Task: estimate the LAK on r2SCAN geometries result for an O atom (bonded to 1 In and 3 Zn; 3.05 Å from the defect) at an O vacancy holding two H (charge +2; as one H on metal and a hydroxyl; the missing O was bonded to 1 In and 3 Zn; nearest metals Zn at 2.0 Å, Zn at 2.3 Å, Zn at 2.4 Å, In at 2.4 Å and Zn at 3.2 Å) in amorphous In-Zn oxide (In:Zn = 1:3) (remark: such values missed their lab check; a learned potential made the glass).
Answer: quadrupole coupling C_Q of ¹⁷O -0.91 MHz

Q: What does transition-state theory on optB88-vdW//r2SCAN+rVV10 give for the reaction F* + BuSH → SBu* + HF (BuSH = butanethiol) on (111) face of TiN with a complete fluorine adlayer in the bulk-continuation nitrogen sites (0.93 nm² surface unit cell, gas-phase pressure of 10 Pa) (remark: r2SCAN+rVV10 missed its lab check on sticking probabilities)?
A: The log10 of the net rate per site in s⁻¹, ignoring competing reactions (150 °C) is -16.4, the log10 of the net rate per site in s⁻¹, ignoring competing reactions (250 °C) is -13.6, the log10 of the net rate per site in s⁻¹, ignoring competing reactions (350 °C) is -11.6 and the log10 of the net rate per site in s⁻¹, ignoring competing reactions (450 °C) is -10.2.